Within PBEsol, strontium fluorosilicate in Fm-3m is found to have a B0 of 59 GPa.